{"formula": "3C-SiC", "case": "Ru replacing Si, 3C polytype, charge +1, spin 1/2, about D2d symmetry, nucleus: Si with 4 C at 1.88 to 1.92 Å, 3.11 Å from the atom with the most spin, mean of 4 alike", "xc": "hybrid DFT (HSE06)", "net spin within the atom's Voronoi cell [electrons]": 0.021, "local s-channel spin population (PAW-sphere projection) [electrons]": 0.004, "PAW-sphere p spin population of the atom [electrons]": 0.013, "d contribution to the site's PAW-sphere spin magnetisation [electrons]": 0.002}